Computed values

* bare Ru(0001) slab, reaction Hf(OtBu)4 → C16H35HfO4* + H* (by C-H scission; Hf(OtBu)4 = tetrakis(tert-butoxo)hafnium) at a full inhibitor layer of acetic acid (bound by AcOH → C2H3O2* + ½ H2; 7.6 per nm²), less one molecule per cell,, 1.57 nm² cell: rev-vdW-DF2//r²SCAN+rVV10 (remark: not checked against measurements) E_TS relative to the separated reactants 1.65 eV, activation energy from the adsorbed state 2.27 eV, shift of the transition-state energy by the inhibitor, inhibited less uninhibited surface, each at its best site 3.20 eV, ΔE_r for forming the adsorbed products from the non-interacting reactants 1.24 eV
* S substituting for Si at the coincidence interface of tetragonal MoSi2(110) with Ru(0001), one solute atom per 1.24 nm², matched at 7:19 surface cells, rotated by 4.2°, Ru strained by 1.6% and 1.3%: DFT (PBEsol) (remark: the same calculation in r2SCAN missed its lab check; an idealized interface, with no sites tried inside the Ru; the conductor would break within itself first) Rice-Wang strengthening energy per solute atom (positive = strengthening, negative = embrittling), solute remaining on the MoSi2 surface -0.86 eV
* gaseous GeCl3(NiPr2): PBE0-D3(BJ) r_min(Ge–Cl), centre to ligand 2.133 Å, max. Ge-Cl bond length (central atom to ligand) 2.149 Å, interatomic distance between the central germanium atom and the nitrogen atom of the ligand 1.789 Å, partial charge on the central Ge from IAO population analysis 1.09 e, net Bader charge on the Ge center 2.04 e
* H interstitial in low-density amorphous InGaZnO4 (4.75 g/cm³), 168-atom sample no. 7: DFT (r2SCAN) (remark: a learned potential made the glass; the activation energy is too high, to judge by measurements) activation energy for long-range migration out of the deepest trap site, charge +1 1.61 eV
* (2×1) phase of Cl-covered Si(001), reaction SiH4(g) + Cl* → SiH3* + HCl(g) (exchange with a surface group; the two bonds swap partners) at a surface Si atom, 2.36 nm² cell: RPBE//r²SCAN+rVV10 (remark: not checked against measurements; includes a rearrangement after desorption; other bonds change too) overall barrier height, largest energy difference between any state and a later, higher one, counting desorption 2.63 eV
* Ga-substituted wurtzite Al0.75Sc0.25N (16.7% cation-site substitution), (0001) film at -2% biaxial strain, one quasi-random Al28Sc12Ga8N48 cell: r²SCAN+rVV10 mean basal-plane Born effective charge of Al (⊥ c) 2.60 e, mean BEC of Al along c 2.70 e, mean basal-plane Born effective charge of Ga (⊥ c) 2.62 e, mean BEC of Ga along c 2.76 e, mean basal-plane Born effective charge of Sc (⊥ c) 3.03 e, mean BEC of Sc along c 3.19 e
* SiHCH3* → SiCH3* + H* on Co(0001): RPBE//rev-vdW-DF2 (remark: not checked against measurements) reaction energy E_rxn, non-interacting separate adsorbates -0.22 eV
* gas-phase reaction Ru(iPr-amd)2 → Ru(iPr-amd) + iPr-amd, iPr-amd: N,N'-diisopropylacetamidinato: r²SCAN-D4//PBE0-D3(BJ) (remark: not checked against measurements; a ground state's spin is unsure) ΔH_diss(298 K) of the bond 420.7 kJ mol⁻¹